Computed values

Formula  Space group  Case  Method  Remark  Result
La$_8$As$_4$Sb$_3$P  I4/mmm  +4.5% [001] uniaxial strain, lateral dimensions fixed  PBEsol  -  strain energy per atom 24.66 meV per atom; axial stress under uniaxial loading (tensile positive) 5.407 GPa
Sn$_2$SeTe  -  2D form, biaxial in-plane strain ε = +1%  SevenNet-0 (machine-learned potential)  -  strain energy per atom 1.199 meV per atom; mean normal membrane stress (tension positive) 0.374 N/m
ZrNbVN$_3$  Imm2  -2.4% equibiaxial strain in (001), other strain components zero  MACE-MPA-0 (machine-learned potential)  -  strain energy per atom 22.74 meV per atom; direction-averaged in-plane stress σ$_{ip}$ (positive for tension) -15.09 GPa
Ta$_3$NbFe$_4$Co$_4$Ga$_4$  P-43m  (111) biaxial strain, ε = -1.5%  PBEsol  doubtful  strain energy per atom 8.260 meV per atom
CaAg$_2$  Imma  (001) biaxial strain, ε = -1%  CHGNet 0.3.0 (machine-learned potential)  -  strain energy per atom 0.468 meV per atom; direction-averaged in-plane stress σ$_{ip}$ (positive for tension) -0.325 GPa
SbInF$_6$  R-3  (0001) biaxial strain, ε = -2.25%  PBEsol  -  strain energy per atom 1.659 meV per atom; direction-averaged in-plane stress σ$_{ip}$ (positive for tension) -0.179 GPa
Te2Se  R3m  +1.2% biaxial strain in the (0001) plane  r²SCAN+D3(BJ)  -  strain energy per atom 2.048 meV per atom; direction-averaged in-plane stress σ$_{ip}$ (positive for tension) 0.890 GPa
tetragonal SrHfO$_3$  -  uniaxial [110] strain of +0.75%  r2SCAN  -  strain energy per atom 0.610 meV per atom; axial stress under uniaxial loading (tensile positive) 2.091 GPa
WMo$_{11}$  Immm  +5.4% shear deformation between [001] and [010]  PET-MAD-S 1.6 (machine-learned potential)  -  strain energy per atom 14.26 meV per atom; shear stress 5.237 GPa
In$_2$Ga$_3$P$_5$  Cm  uniaxial [010] strain of -2.4%  GFN1-xTB (tight binding)  -  strain energy per atom 4.151 meV per atom; axial stress under uniaxial loading (tensile positive) -2.371 GPa
Ga$_2$AlAs$_3$  Cmc2$_1$  uniaxial [100] strain of -0.5%  MACE-MPA-0+D3(BJ) (machine-learned potential)  -  strain energy per atom 0.165 meV per atom; axial stress under uniaxial loading (tensile positive) -0.468 GPa
In$_3$Ga$_4$SbAs$_6$  R3m  (0001) biaxial strain, ε = +2%  PBEsol  -  strain energy per atom 7.434 meV per atom; direction-averaged in-plane stress σ$_{ip}$ (positive for tension) 2.304 GPa
Mn$_2$Ga$_2$Si  P-3m1  -3% equibiaxial strain in (0001), other strain components zero  r2SCAN  doubtful  strain energy per atom 26.52 meV per atom; direction-averaged in-plane stress σ$_{ip}$ (positive for tension) -10.59 GPa
CuIr$_7$  Fm-3m  (001) biaxial strain, ε = -2%  HSE06  -  strain energy per atom 22.34 meV per atom; direction-averaged in-plane stress σ$_{ip}$ (positive for tension) -13.01 GPa
Ba$_2$ZrS$_2$Te$_2$  I4/mmm  uniaxial [001] strain of -1.5%  SevenNet-0 (machine-learned potential)  -  strain energy per atom 1.017 meV per atom; axial stress under uniaxial loading (tensile positive) -0.682 GPa
SmAgPb  P6$_3$mc  +1.5% shear deformation between [1-100] and [0001]  PBEsol  doubtful: the cells may be in different spin or electronic states, so their differences needn't come from the stated change  strain energy per atom -2.338 meV per atom
Rb2K2CdBi2  R-3m  +1% biaxial strain in the (10-10) plane  r2SCAN  -  strain energy per atom 0.662 meV per atom; direction-averaged in-plane stress σ$_{ip}$ (positive for tension) 0.249 GPa
Hf$_4$FeCu$_3$  Pmmm  +2.4% equibiaxial strain in (001), other strain components zero  PET-OMat-S (machine-learned potential)  -  strain energy per atom 16.52 meV per atom; direction-averaged in-plane stress σ$_{ip}$ (positive for tension) 6.321 GPa
CrFe$_2$Ni$_5$  I4/mmm  (001) biaxial strain, ε = -1%  MEAM (force field)  -  strain energy per atom 1.841 meV per atom; direction-averaged in-plane stress σ$_{ip}$ (positive for tension) -2.625 GPa
ZrTa$_4$Mo  Amm2  (010) biaxial strain, ε = -3%  EAM (force field)  -  strain energy per atom 21.13 meV per atom; direction-averaged in-plane stress σ$_{ip}$ (positive for tension) -5.854 GPa
Mo$_2$S$_3$  P2$_1$/m  (001) biaxial strain, ε = +2.25%  PET-MAD-S 1.6 (machine-learned potential)  -  strain energy per atom 7.490 meV per atom; direction-averaged in-plane stress σ$_{ip}$ (positive for tension) 3.127 GPa
antifluorite Mg$_2$C  -  +2% [111] uniaxial strain, lateral dimensions fixed  PBEsol+D3(BJ)  -  strain energy per atom 2.729 meV per atom; axial stress under uniaxial loading (tensile positive) 3.431 GPa
Fe$_5$Si$_7$  I4mm  (001) biaxial strain, ε = -3%  SevenNet-l3i5 (machine-learned potential)  -  strain energy per atom 18.25 meV per atom; direction-averaged in-plane stress σ$_{ip}$ (positive for tension) -8.217 GPa
Pb$_3$CdSe$_4$  P4/mmm  (100) biaxial strain, ε = -2%  r2SCAN  -  strain energy per atom 7.467 meV per atom; direction-averaged in-plane stress σ$_{ip}$ (positive for tension) -2.127 GPa